Computed values

Compound  Space group  Method  Largest lasting moment of a d shell in the paramagnet [μB]  Largest instantaneous moment of a d shell [μB]
tetragonal ScMnS2  P4/mmm  PBEsol+DMFT  4.131  4.194